Calculated properties

With r2SCAN+SOC, we obtain for MgYAu$_{2}$ [Fm-3m] a density of states within about 0.4 eV of the Fermi energy of 0.470 states/eV per atom.